## PdTiMoS₆ (Cm, no. 8)
LDA results
DOS near EF (about ±0.2 eV): 0.214 states/eV per atom

## BaSr3F8 (C2/m)
PBEsol results
Voigt–Reuss–Hill shear modulus: 31.10 GPa
Hill-averaged Young's modulus: 81.21 GPa
polycrystalline Poisson's ratio ν (Hill average): 0.305

## LaIn₃ (Pm3̄m, no. 221), (111) surface plane, t_film = 8.1 Å
PBEsol results
nearest-neighbor distance averaged over all atoms: 3.202 angstrom
distance between the top and bottom atomic planes of the slab: 5.386 angstrom
shortest interatomic contact: 3.121 angstrom

## beta-trigermanium tetranitride (P6₃/m, no. 176), (0001) surface plane, t_film = 7.8 Å
revTPSS results
IP: 5.99 eV

## PaIr₃ (P4/mmm, no. 123), Ag-on-Ir substitution (AgIr) (site 2 of 2), +2.4% biaxial strain in the (001) plane, 1/24 doping
PBEsol results
remark: doubtful
substitution energy: 1.14 eV

## VSeO₄ (P2₁/c, no. 14), Cl-on-O substitution (Cl_O) (next to 1 Se and 1 V), dopant: Cl, 6.25%
PBEsol results
a: 3.690 angstrom
b-axis lattice constant: 10.03 angstrom
c-axis length: 8.295 angstrom
average nearest-neighbor distance at the 2-coordinate dopant site: 2.396 angstrom
volumetric strain based on volume per atom: 0.506 %

## Mo₂SeTe₃ (Pmm2, no. 25)
rev-vdW-DF2 results
a: 3.476 angstrom
b-axis lattice constant: 13.87 angstrom
c-axis length: 6.016 angstrom

## spinel Y₂MgS₄ (Fd3̄m, no. 227)
PBEsol results
vL (polycrystal): 5.473 km/s
transverse wave speed cT in a polycrystalline solid: 2.677 km/s
Debye temperature derived from elastic moduli: 310.0 K

## N-melilite La₂Si₃N₄O₃, (100) surface plane, t_film = 7.8 Å
PBEsol results
IP: 3.90 eV

## Mg₆P₃BrCl₂ (R32, no. 155)
revPBE results
hole eff. mass (directional harmonic avg.): 0.670 mₑ

## In₂AlP₃ (P3m1, no. 156), Hg-on-In substitution (HgIn) (site 2 of 2), dopant: Hg, 25%
PBE results
remark: doubtful
calculated widest band gap in the vicinity of the Fermi level: 0.267 eV

## CdHgBe₂S₄ (P3m1, no. 156), (112̄0) surface plane, t_film = 3.7 Å
PET-OMat-S+D3(BJ) (machine-learned potential) results
surface formation energy: 0.30 J m-2

## YThNi₄B₄C₂ (Cmmm, no. 65)
r2SCAN results
cell volume per atom: 11.1 A^3/atom

## Fe₃NiB₂ (Fmm2, no. 42)
PET-OMat-S (machine-learned potential) results
lowest zone-centre optic mode frequency (negative when imaginary): 91.70 cm^-1

## willemite-II trisilicon tetranitride, In-on-Si substitution (InSi), 1/12 substitution
SCAN results
remark: doubtful: it includes the strain energy of another functional's geometry
substitution energy: 5.02 eV

## TaMoN (P4/nmm, no. 129), (100) surface plane, t_film = 4.6 Å
PET-MAD-S 1.6 (machine-learned potential) results
surface formation energy: 3.42 J m-2